Simulation summary

Q: What does LDA give for polar orthorhombic Hf₀.₇₅Zr₀.₂₅O₂ (space group 29) with cation-site Sc at 6.25% and compensating O vacancies on 1.56% of the O sublattice (stress-free, single Hf₂₃Zr₇Sc₂O₆₃ special quasirandom structure, collective polarization reversal through the nonpolar tetragonal intermediate) (remark: not checked against measurements)?
A: The polarization switching barrier is 49.8 meV per formula unit, the total energy change on polarization reversal with the dopant configuration frozen is 5.5 meV per formula unit and the spontaneous polarization P_s (half the switched charge along c) is 52.9 μC/cm2.

Q: What does PBEsol give for wurtzite ZnO containing 25 at.% manganese relative to total cations (σ = 0, Zn₃₆Mn₁₂O₄₈ SQS (one configuration), lowest path found for P reversal of 48 f.u., no constraint on the path) (remark: not checked against measurements; an electronic state is unsure; a structure has almost no gap, so the k-mesh may be too coarse)?
A: The polarization switching barrier is 55.9 meV per formula unit.